Simulation summary

Compound & System & Theory & Length of the shortest bond between central Sb and ligand F [Å] & Longest Sb–F distance from the central atom to a ligand [Å] & θ$_{min}$(F–Sb–F) [deg] & Maximum F-Sb-F angle [deg] \\
\hline
gaseous SbF4 & name: antimony tetrafluoride & ωB97X-D3(BJ) & 1.863 & 1.925 & 95 & 163 \\